First-principles data

According to DFT (r2SCAN), a cadmium atom occupying a gallium lattice site (CdGa) in In₂GaSb₃ [P2₁] (1 in 4) has a ΔE_sub of 0.54 eV.